Computed values

LAK on r2SCAN geometries predicts that an In atom (with a share of the trapped electrons; neighbours O at 2.07, 2.20, 2.33 and 2.39 Å; nearest metal In at 2.76 Å; 3.21 Å from the defect) at interstitial H (charge -1; as a hydroxyl; nearest metals In at 2.5 Å, In at 2.5 Å, In at 2.8 Å, Zn at 2.8 Å and In at 3.0 Å) in InGaZnO4 (amorphous, quench rate = 270 K/ps) (remark: such values missed their lab check, which had only other elements; a learned potential made the glass; metals trap two of the electrons, and in HSE06 such forms are almost never as stable as charge +1) has a ¹¹⁵In quadrupole coupling C_Q (eQV_zz/h) of -284 MHz and an electric-field-gradient (EFG) asymmetry η of 0.48.